Calculated properties

Compound & Case & Functional & Isotropic hyperfine coupling constant for ⁹Be [MHz] & ⁹Be anisotropic hyperfine parameter b (A∥ = a + 2b) [MHz] & e²qQ/h (⁹Be) [MHz] & ∫(ρ↑ − ρ↓) dV over the atom's Voronoi cell [electrons] \\
\hline
4H-SiC & (Be_Si–Be_Si) defect complex, 4H polytype, charge -1, spin 1/2, on the hexagonal site of Si and the hexagonal site of Si, about C1 symmetry, nucleus: Be with 3 C at 1.73 to 1.89 Å, part of the defect, 2.17 Å from the atom with the most spin & DD-PBE0 on HSE06 geometries & 2.79 & -1.62 & 1.31 & 0.065 \\